Relaxed structures from a DFT study of interstitial O near the interface of amorphous HfO2 on amorphous Al2O3

They can include metastable forms and reference structures, such as a clean host or a free molecule. Learned potentials proposed many of the starting structures, and made any amorphous part.

A periodic cell (Al52Hf40O159, charge +1, net moment 1 μB), relaxed in r2SCAN:
251
Lattice="11 0 0 0 11 0 0 0 23.3476" pbc="T T T"
Al 3.326 7.154 0.022
O 0.771 4.509 0.161
Hf 0.068 6.546 0.26
Hf 1.214 9.488 0.334
O 2.443 0.157 0.548
Hf 4.712 2.3 0.455
O 9.686 3.079 0.518
O 3.777 5.447 0.535
O 7.113 7.237 0.657
Hf 8.187 1.84 0.818
Hf 4.516 9.987 0.975
Hf 8.063 8.928 1.078
O 1.764 7.6 1.173
O 10.049 8.215 1.157
O 4.429 7.826 1.337
O 8.602 10.975 1.491
O 7.493 4.96 1.591
O 0.996 1.923 1.682
O 6.32 9.82 1.796
Hf 5.375 5.826 1.85
O 4.413 1.161 2.032
O 5.081 3.762 1.97
O 10.198 5.631 2.028
Hf 0.072 3.752 2.151
O 0.898 9.847 2.355
O 7.074 1.766 2.648
O 3.46 9.932 2.682
Hf 2.349 0.713 2.76
O 1.661 4.393 3.023
Hf 2.893 7.998 3.074
Hf 10.66 8.337 3.143
O 8.435 9.021 3.169
Hf 8.443 5.256 3.322
O 3.912 6.284 3.335
Hf 7.388 10.879 3.35
O 9.54 3.468 3.536
O 6.601 6.45 3.504
Hf 5.276 2.624 3.667
O 1.172 7.175 3.682
O 3.46 1.829 4.146
O 9.404 6.959 4.189
O 1.237 0.86 4.445
O 7.083 3.984 4.354
O 8.934 0.56 4.515
O 4.493 4.216 4.617
Hf 2.587 5.153 4.577
Hf 7.437 7.933 4.732
O 6.332 9.755 4.712
O 3.17 8.497 4.996
O 10.745 9.168 4.968
Hf 8.357 2.519 5.058
O 6.417 1.592 5.205
Hf 10.733 0.111 5.471
O 1.866 3.52 5.563
Hf 5.699 5.553 5.63
O 7.718 6.07 5.795
O 5.713 7.585 5.844
O 1.282 6.061 6.003
Hf 4.62 9.299 5.998
O 4.156 0.281 6.097
Hf 2.598 1.641 6.084
O 10.006 5.08 6.132
Hf 10.462 7.186 6.081
O 10.263 2.099 6.201
O 8.553 8.618 6.226
O 3.782 5.835 6.46
O 1.405 0.03 6.829
O 8.059 3.173 6.927
O 4.295 2.839 7.025
Hf 0.588 4.13 6.995
Hf 5.623 1.262 7.209
O 0.851 8.232 7.28
O 9.886 10.633 7.404
Hf 8.375 5.108 7.503
Hf 2.511 6.974 7.543
O 7.694 0.824 7.584
O 6.223 5.044 7.553
Hf 7.91 9.835 7.603
O 5.859 10.107 7.688
O 1.574 2.442 7.837
O 3.657 8.705 7.821
O 9.547 6.921 7.867
Hf 9.404 1.804 8.091
Hf 0.65 9.963 8.334
O 10.027 3.817 8.432
O 1.431 5.392 8.367
Hf 4.791 4.071 8.605
O 3.864 0.792 8.678
O 5.946 2.43 8.946
O 3.949 6.04 9.284
O 10.967 0.814 9.372
O 8.423 9.246 9.388
Hf 4.295 9.912 9.389
Hf 2.198 1.688 9.61
O 8.338 5.49 9.575
O 3.111 3.597 9.698
O 1.897 7.46 9.821
O 2.111 10.368 9.757
Hf 9.395 7.305 9.864
O 0.003 8.648 9.931
O 8.844 2.183 10.026
O 5.839 8.45 10.015
Hf 2.027 5.274 10.27
O 5.848 10.955 10.444
O 0.735 3.748 10.525
Hf 9.543 4.046 10.536
O 5.538 4.039 10.849
Hf 5.6 1.92 10.889
Hf 4.668 7.071 10.881
O 10.558 6.029 10.983
O 3.621 8.833 11.114
Hf 7.27 9.63 11.082
O 3.713 1.555 11.229
Hf 10.188 0.895 11.306
Hf 1.506 8.995 11.371
O 8.412 7.879 11.515
O 1.279 1.464 11.572
O 8.254 0.287 11.797
O 3.049 6.177 11.848
O 8.222 4.402 12.094
Al 6.489 4.686 12.15
O 6.208 6.449 12.056
O 10.963 10.154 12.089
O 10.17 2.75 12.157
Al 0.883 3.203 12.232
Al 2.744 1.234 12.709
O 6.48 2.099 12.733
Al 10.739 6.285 12.756
O 1.01 7.562 12.83
O 0.796 4.864 13.02
Al 7.524 7.313 12.981
O 6.83 9.065 12.986
O 2.132 10.475 13.188
Al 8.154 1.329 13.365
O 2.229 2.878 13.361
Al 2.562 6.773 13.535
O 4.274 0.627 13.585
O 9.084 6.312 13.563
O 9.864 0.757 13.684
O 3.514 8.278 13.947
Al 0.345 10.678 13.888
Al 8.39 4.521 14.017
O 6.58 4.576 13.954
O 4.254 6.044 14.062
Al 5.666 1.446 14.198
Al 3.595 10.061 14.254
O 8.646 2.791 14.355
O 7.065 0.401 14.511
O 3.957 4.715 14.608
Al 1.718 4.163 14.654
O 6.754 7.303 14.734
Al 6.869 9.638 14.671
O 0.905 1.165 14.912
Al 10.287 2.134 14.928
Al 4.886 7.582 14.954
O 1.905 5.991 15.058
O 10.854 9.611 15.207
O 10.921 3.848 15.252
Al 5.503 4.285 15.284
O 5.192 9.478 15.277
O 5.358 2.524 15.567
O 8.263 9.135 15.631
O 8.463 5.176 15.806
O 3.17 10.866 15.788
Al 8.245 7.255 15.889
O 2.409 3.179 16.017
Al 2.213 1.353 16.065
O 10.023 7.048 16.201
O 9.718 1.202 16.338
Al 10.325 5.168 16.411
Al 9.35 10.393 16.374
Al 0.097 8.424 16.501
O 4.324 7.166 16.57
Al 2.355 6.258 16.805
O 5.918 4.822 16.93
Al 4.337 10.266 17.056
O 1.667 7.91 17.172
Al 5.613 2.24 17.349
Al 7.714 4.663 17.383
O 0.796 5.475 17.351
O 7.321 2.816 17.477
O 7.386 7.09 17.466
O 5.424 0.561 17.637
Al 8.62 1.64 17.611
O 10.388 9.665 17.637
O 8.053 10.976 17.611
Al 5.624 7.502 17.742
O 2.567 1.531 17.768
Al 2.576 3.372 17.798
O 9.633 4.372 17.932
O 3.242 5.13 17.917
O 5.499 9.203 17.947
O 2.949 10.055 18.21
O 4.465 3.102 18.462
Al 4.946 4.913 18.492
Al 6.755 10.314 18.609
Al 2.119 8.64 18.716
O 1.198 3.508 18.954
Al 0.215 5.018 19.021
O 7.672 5.128 19.119
O 9.234 2.035 19.187
O 5.34 6.54 19.155
Al 10.708 10.352 19.247
Al 2.706 0.493 19.277
Al 8.01 7.01 19.275
O 7.58 8.899 19.448
O 0.874 0.617 19.544
O 9.723 6.954 19.521
Al 8.861 3.832 19.617
O 0.708 8.987 19.716
O 3.094 7.904 19.947
O 1.131 6.256 19.961
O 6.729 0.423 20.119
Al 1.002 2.28 20.21
O 2.757 1.971 20.328
O 5.372 4.424 20.296
Al 3.985 3.192 20.431
O 9.471 10.747 20.412
Al 8.297 1.254 20.547
Al 0.016 7.555 20.479
O 3.817 10.633 20.535
O 10.309 4.247 20.555
Al 2.709 6.302 20.782
O 7.864 3.022 20.867
Al 5.755 6.097 20.984
O 7.27 7.026 20.999
O 2.994 4.525 21.132
Al 4.009 8.879 21.149
Al 7.257 8.774 21.17
Al 5.311 0.308 21.28
O 5.091 2.24 21.448
O 5.675 9.388 21.59
Al 6.414 3.488 21.653
O 4.349 6.963 21.723
O 0.489 2.407 21.921
O 0.095 8.094 22.193
Al 9.566 10.615 22.157
O 8.508 1.006 22.33
Al 10.401 3.873 22.358
O 6.434 5.104 22.405
O 1.957 6.346 22.431
O 8.395 9.305 22.439
O 9.464 5.545 22.731
O 3.13 8.964 22.779
Al 2.522 4.564 22.91
O 0.103 10.956 22.903
O 5.185 0.407 23.062
O 2.842 2.8 23.244
Al 1.365 1.546 23.289
O 6.646 2.734 23.317
Al 7.799 5.729 23.341

A periodic cell (Al52Hf40O159, charge +2, net moment 2 μB), relaxed in r2SCAN:
251
Lattice="11 0 0 0 11 0 0 0 23.3476" pbc="T T T"
Al 7.794 5.722 0.007
Al 3.317 7.15 0.042
O 0.762 4.501 0.169
Hf 0.058 6.535 0.278
Hf 1.208 9.476 0.33
Hf 4.702 2.273 0.456
O 9.677 3.071 0.524
O 3.769 5.441 0.547
O 2.439 0.145 0.559
O 7.093 7.228 0.664
Hf 8.178 1.829 0.826
Hf 4.496 9.982 1.008
Hf 8.044 8.92 1.078
O 1.751 7.596 1.193
O 10.021 8.194 1.163
O 4.412 7.82 1.362
O 8.583 10.964 1.496
O 7.48 4.955 1.606
O 0.979 1.913 1.677
O 6.304 9.808 1.81
Hf 5.369 5.812 1.851
O 4.416 1.121 2.033
O 5.066 3.739 1.968
O 10.179 5.606 2.032
Hf 0.048 3.732 2.147
O 0.87 9.862 2.343
O 7.071 1.761 2.66
O 3.437 9.908 2.734
Hf 2.325 0.695 2.751
O 1.656 4.393 2.992
Hf 2.871 7.975 3.11
Hf 10.632 8.372 3.141
O 8.419 9.021 3.174
Hf 8.442 5.256 3.338
O 3.898 6.266 3.348
Hf 7.359 10.867 3.356
O 9.523 3.456 3.541
O 6.584 6.44 3.513
Hf 5.264 2.603 3.662
O 1.124 7.194 3.695
O 3.435 1.823 4.122
O 9.402 6.969 4.181
O 1.213 0.835 4.429
O 7.056 3.971 4.356
O 8.914 0.539 4.517
Hf 2.581 5.088 4.544
O 4.485 4.209 4.599
Hf 7.441 7.926 4.737
O 6.311 9.726 4.718
Hf 8.341 2.498 5.042
O 10.732 9.165 4.988
O 3.166 8.371 5.073
O 6.402 1.565 5.199
Hf 10.712 0.11 5.473
O 1.816 3.486 5.524
Hf 5.742 5.529 5.58
O 7.751 6.033 5.741
O 5.706 7.537 5.86
Hf 2.575 1.611 6.045
O 1.364 6.055 5.999
Hf 4.619 9.274 6.006
O 4.127 0.237 6.082
O 10.056 5.096 6.117
Hf 10.515 7.182 6.058
O 10.262 2.082 6.19
O 8.533 8.614 6.236
O 3.845 5.599 6.669
O 1.391 0.019 6.823
O 4.227 2.778 6.88
O 8.092 3.174 6.903
Hf 0.61 4.129 6.996
Hf 5.589 1.251 7.209
O 0.877 8.222 7.289
O 9.872 10.639 7.416
O 6.28 5.016 7.51
Hf 8.405 5.109 7.484
Hf 2.544 6.975 7.549
O 7.663 0.839 7.602
Hf 7.899 9.847 7.6
O 5.845 10.099 7.685
O 1.594 2.447 7.828
O 9.569 6.926 7.844
O 3.677 8.693 7.849
Hf 9.388 1.811 8.075
Hf 4.62 4.179 8.306
Hf 0.645 9.964 8.326
O 10.043 3.821 8.419
O 1.434 5.405 8.377
O 3.87 0.798 8.679
O 5.836 2.559 8.842
O 3.924 6.074 9.292
O 10.982 0.831 9.364
O 8.411 9.249 9.382
Hf 4.311 9.926 9.408
Hf 2.2 1.7 9.607
O 8.35 5.496 9.558
O 3.153 3.61 9.665
Hf 9.393 7.315 9.842
O 1.904 7.46 9.832
O 2.114 10.37 9.76
O 0.001 8.659 9.926
O 8.833 2.202 10.007
O 5.837 8.459 10.035
Hf 2.059 5.272 10.267
O 5.864 0.006 10.425
O 0.766 3.751 10.522
Hf 9.555 4.056 10.513
Hf 5.545 2.045 10.788
Hf 4.683 7.069 10.887
O 5.511 4.087 10.952
O 10.565 6.041 10.966
O 3.622 8.821 11.135
Hf 7.27 9.666 11.071
O 3.693 1.569 11.225
Hf 10.197 0.893 11.283
Hf 1.505 9.016 11.351
O 8.405 7.882 11.499
O 1.273 1.466 11.588
O 8.285 0.288 11.783
O 3.074 6.157 11.902
O 10.159 2.745 12.13
O 8.272 4.453 12.096
O 6.19 6.476 12.127
O 10.966 10.159 12.091
Al 0.868 3.206 12.224
Al 6.54 4.712 12.16
Al 2.74 1.249 12.709
O 6.483 2.101 12.67
Al 10.712 6.304 12.731
O 0.997 7.569 12.838
O 0.72 4.86 13.048
Al 7.544 7.35 12.984
O 6.86 9.094 12.992
O 2.142 10.456 13.185
Al 8.16 1.364 13.318
O 2.227 2.922 13.353
Al 2.507 6.796 13.52
O 4.25 0.656 13.607
O 9.088 6.353 13.582
O 9.86 0.762 13.691
Al 0.342 10.683 13.88
Al 8.445 4.546 14.012
O 6.633 4.592 13.959
O 3.544 8.227 13.981
Al 5.675 1.471 14.142
O 4.283 5.973 14.107
Al 3.599 10.064 14.25
O 8.654 2.809 14.337
O 7.083 0.453 14.492
O 4.117 4.729 14.528
Al 1.606 4.13 14.658
O 6.774 7.309 14.74
Al 6.912 9.709 14.655
O 0.916 1.185 14.89
Al 10.267 2.119 14.93
O 1.993 5.923 15.045
Al 4.979 7.694 14.976
O 5.225 9.523 15.235
O 10.868 9.627 15.215
O 10.885 3.84 15.288
Al 5.672 4.252 15.336
O 5.385 2.526 15.556
O 8.272 9.155 15.631
O 8.467 5.183 15.816
O 3.162 10.843 15.794
Al 8.26 7.274 15.892
O 2.427 3.199 15.994
Al 2.224 1.352 16.051
O 10.037 7.059 16.201
O 9.727 1.21 16.354
Al 10.304 5.179 16.434
Al 9.359 10.405 16.385
O 4.388 7.163 16.532
Al 0.106 8.441 16.509
Al 2.333 6.247 16.814
O 5.941 4.842 16.958
Al 4.322 10.283 17.082
O 1.685 7.909 17.163
O 0.787 5.48 17.346
Al 5.62 2.236 17.358
Al 7.74 4.689 17.421
O 7.324 2.83 17.472
O 7.414 7.078 17.476
Al 8.619 1.648 17.621
O 10.39 9.667 17.645
O 8.051 10.985 17.612
O 5.418 0.565 17.65
Al 5.652 7.497 17.75
O 2.571 1.534 17.753
Al 2.586 3.372 17.793
O 9.624 4.39 17.949
O 3.253 5.137 17.892
O 5.507 9.203 17.919
O 2.94 10.057 18.222
O 4.465 3.11 18.451
Al 4.946 4.914 18.511
Al 6.759 10.312 18.613
Al 2.119 8.634 18.726
O 1.2 3.519 18.941
Al 0.214 5.028 19.034
O 9.227 2.043 19.198
O 7.673 5.129 19.156
O 5.342 6.542 19.159
Al 2.695 0.498 19.285
Al 8.022 7.008 19.298
Al 10.709 10.356 19.257
O 7.579 8.892 19.445
O 0.866 0.63 19.537
O 9.738 6.941 19.529
Al 8.86 3.832 19.647
O 0.708 8.987 19.722
O 1.144 6.263 19.96
O 3.098 7.902 19.954
O 6.726 0.421 20.12
Al 0.991 2.296 20.207
O 2.749 1.982 20.316
O 5.363 4.423 20.303
O 9.466 10.745 20.416
Al 3.978 3.193 20.45
Al 0.023 7.555 20.494
O 3.801 10.637 20.544
Al 8.293 1.251 20.558
O 10.322 4.242 20.561
Al 2.712 6.304 20.805
O 7.864 3.02 20.889
Al 5.755 6.097 20.999
O 7.27 7.028 21.01
O 2.985 4.524 21.144
Al 7.254 8.775 21.171
Al 4.002 8.88 21.161
Al 5.304 0.298 21.284
O 5.085 2.233 21.456
O 5.67 9.385 21.569
Al 6.41 3.48 21.669
O 4.343 6.956 21.735
O 0.483 2.403 21.921
O 0.096 8.093 22.206
Al 9.562 10.61 22.164
O 8.503 0.999 22.338
Al 10.398 3.867 22.368
O 6.431 5.098 22.414
O 1.948 6.343 22.446
O 8.388 9.301 22.443
O 9.457 5.538 22.736
O 3.127 8.957 22.792
Al 2.514 4.555 22.924
O 0.105 10.952 22.899
O 5.173 0.381 23.066
O 2.835 2.787 23.246
Al 1.355 1.533 23.286
O 6.634 2.72 23.328

A periodic cell (Al52Hf40O159, charge -1, net moment 1 μB), relaxed in r2SCAN:
251
Lattice="11 0 0 0 11 0 0 0 23.3476" pbc="T T T"
O 0.756 4.52 0.167
Hf 0.049 6.555 0.258
Hf 1.21 9.492 0.323
O 2.442 0.167 0.532
Hf 4.687 2.337 0.463
O 9.674 3.095 0.531
O 3.761 5.441 0.518
O 7.073 7.253 0.682
Hf 8.164 1.863 0.81
Hf 4.511 9.979 0.932
Hf 8.037 8.942 1.088
O 1.739 7.597 1.181
O 10.012 8.205 1.156
O 4.415 7.818 1.31
O 8.577 10.992 1.501
O 7.493 4.978 1.565
O 0.994 1.926 1.687
Hf 5.373 5.848 1.835
O 6.297 9.83 1.802
O 4.394 1.198 2.043
O 5.078 3.787 1.984
O 10.207 5.634 2.033
Hf 0.077 3.759 2.153
O 0.884 9.85 2.348
O 7.056 1.777 2.641
O 3.449 9.93 2.635
Hf 2.363 0.725 2.754
O 1.658 4.397 3.045
Hf 2.879 7.999 3.058
Hf 10.651 8.35 3.128
O 8.435 9.034 3.17
Hf 8.437 5.255 3.301
O 3.899 6.287 3.314
Hf 7.383 10.897 3.357
O 9.538 3.466 3.521
O 6.601 6.447 3.497
Hf 5.283 2.631 3.669
O 1.155 7.192 3.709
O 3.465 1.849 4.154
O 9.401 6.957 4.172
O 1.262 0.851 4.443
O 7.092 3.981 4.35
O 8.95 0.56 4.499
O 4.51 4.23 4.626
Hf 2.614 5.146 4.589
Hf 7.451 7.928 4.728
O 6.338 9.742 4.697
O 3.188 8.522 4.956
O 10.745 9.167 4.96
Hf 8.374 2.516 5.055
O 6.442 1.575 5.186
Hf 10.754 0.11 5.47
O 1.897 3.518 5.577
Hf 5.722 5.547 5.657
O 7.739 6.059 5.788
O 5.731 7.577 5.84
O 1.32 6.051 6.023
Hf 10.521 7.176 6.039
Hf 4.637 9.299 5.982
O 4.183 0.279 6.061
Hf 2.631 1.634 6.105
O 10.045 5.062 6.102
O 10.275 2.085 6.181
O 8.568 8.602 6.217
O 3.808 5.855 6.466
O 1.427 0.018 6.822
O 8.08 3.171 6.919
O 4.34 2.84 7.033
Hf 0.625 4.134 7.014
Hf 5.641 1.247 7.224
O 0.891 8.225 7.271
O 9.911 10.625 7.392
Hf 8.419 5.102 7.488
O 7.718 0.819 7.582
O 6.26 5.043 7.567
Hf 2.538 6.965 7.576
Hf 7.923 9.82 7.592
O 5.874 10.097 7.64
O 1.578 2.429 7.825
O 9.624 6.897 7.824
O 3.672 8.7 7.797
Hf 9.438 1.775 8.082
Hf 0.679 9.956 8.344
O 10.053 3.801 8.414
O 1.486 5.373 8.394
O 3.856 0.772 8.616
Hf 4.856 4.055 8.661
O 5.987 2.401 8.957
O 4.015 6.032 9.346
O 8.446 9.158 9.321
O 10.995 0.783 9.368
Hf 4.299 9.892 9.378
Hf 2.21 1.682 9.604
O 8.398 5.505 9.551
O 3.148 3.58 9.665
Hf 9.473 7.311 9.805
O 1.981 7.425 9.841
O 2.146 10.346 9.751
O 5.836 8.423 9.927
O 0.075 8.618 9.922
O 8.896 2.149 10.007
Hf 2.103 5.252 10.307
O 5.877 10.954 10.303
O 0.826 3.681 10.49
Hf 9.575 4.018 10.526
O 5.515 3.985 10.838
Hf 5.638 1.861 10.908
O 10.659 5.967 10.903
Hf 4.762 7.083 10.946
O 3.654 8.824 11.139
Hf 7.2 9.591 11.108
O 3.733 1.524 11.185
Hf 10.189 0.867 11.322
Hf 1.543 8.967 11.42
O 8.525 7.933 11.484
O 1.314 1.412 11.554
O 8.237 0.269 11.759
O 3.206 6.087 11.92
O 8.175 4.243 11.98
O 6.374 6.382 11.984
O 10.231 2.746 12.136
Al 6.486 4.586 12.149
O 10.973 10.117 12.075
Al 0.956 3.123 12.195
Al 2.788 1.192 12.692
Al 10.903 6.156 12.673
O 6.453 2.118 12.751
Al 7.913 6.982 12.794
O 1.103 7.453 12.764
O 6.316 9.276 12.768
O 0.938 4.77 12.963
O 2.113 10.488 13.189
Al 8.107 1.253 13.345
O 2.257 2.801 13.396
O 9.31 5.931 13.394
O 4.291 0.601 13.534
O 9.867 0.749 13.625
Al 2.703 6.634 13.603
O 6.646 4.701 13.943
Al 0.316 10.655 13.909
Al 8.437 4.417 14.073
O 3.275 8.295 14.063
O 7.822 7.902 14.21
Al 3.592 10.074 14.242
Al 5.653 1.432 14.259
O 8.601 2.7 14.315
O 7.059 0.308 14.443
O 4.353 6.067 14.361
Al 6.87 9.486 14.514
Al 1.558 4.087 14.675
Al 10.224 2.085 14.929
O 0.838 1.148 14.975
O 1.95 5.836 15.065
O 10.749 9.577 15.149
O 10.799 3.846 15.224
Al 4.541 7.705 15.18
O 5.129 9.472 15.226
Al 5.692 5.375 15.252
O 5.266 2.413 15.6
O 8.393 5.096 15.819
O 6.151 7.093 15.765
O 3.177 10.896 15.778
Al 2.221 1.369 16.046
O 2.351 3.2 16.009
Al 8.102 7.484 15.955
O 7.939 9.324 16.047
O 9.884 7.09 16.186
O 9.582 1.264 16.367
Al 10.189 5.232 16.414
Al 10.936 8.479 16.485
Al 9.107 10.508 16.574
Al 2.266 6.305 16.839
O 3.89 7.337 16.803
O 5.824 4.906 16.988
Al 4.358 10.268 17.044
O 1.447 7.925 17.188
Al 5.571 2.281 17.303
O 0.696 5.483 17.321
Al 7.642 4.869 17.507
O 7.251 2.945 17.609
O 7.551 6.941 17.64
Al 5.643 7.425 17.591
O 10.292 9.734 17.645
O 5.386 0.577 17.746
Al 8.587 1.825 17.693
O 2.51 1.542 17.759
Al 2.525 3.377 17.793
O 8.028 0.179 17.875
O 5.537 9.16 17.87
O 9.55 4.475 18.004
O 3.128 5.133 17.963
O 2.954 10.06 18.195
O 4.386 3.118 18.473
Al 4.837 4.932 18.501
Al 6.676 10.346 18.632
Al 2.108 8.638 18.65
O 1.127 3.508 18.943
Al 0.167 5.031 19.011
O 5.315 6.561 19.118
Al 2.679 0.497 19.251
O 9.284 2.119 19.263
O 7.627 5.164 19.329
Al 10.677 10.364 19.251
Al 8.002 7.053 19.394
O 0.845 0.621 19.535
O 7.519 8.942 19.496
Al 8.816 3.88 19.698
O 9.695 7.036 19.657
O 0.713 9.022 19.698
O 1.103 6.267 19.943
O 3.042 7.918 19.942
O 6.695 0.404 20.223
Al 0.947 2.278 20.195
O 2.707 1.966 20.327
O 5.301 4.437 20.299
Al 3.933 3.191 20.401
O 9.464 10.765 20.439
Al 0.051 7.605 20.497
O 3.791 10.638 20.538
Al 8.279 1.255 20.55
O 10.287 4.292 20.601
Al 2.685 6.3 20.752
O 7.815 3.004 20.9
Al 5.744 6.113 20.929
O 2.933 4.519 21.119
O 7.219 7.098 21.095
Al 3.97 8.881 21.132
Al 7.194 8.849 21.208
Al 5.258 0.339 21.308
O 5.027 2.265 21.465
Al 6.359 3.506 21.639
O 4.316 6.956 21.695
O 5.603 9.4 21.695
O 0.464 2.413 21.924
O 0.124 8.149 22.218
Al 9.559 10.635 22.176
O 8.514 1.03 22.348
Al 10.388 3.881 22.369
O 6.401 5.12 22.388
O 1.93 6.352 22.418
O 8.367 9.343 22.465
O 9.442 5.577 22.75
O 3.097 8.957 22.774
Al 2.497 4.568 22.89
O 0.094 10.976 22.928
O 5.173 0.45 23.087
Al 1.349 1.549 23.283
O 2.811 2.812 23.252
O 6.618 2.757 23.318
Al 7.762 5.772 23.302
Al 3.314 7.144 23.342
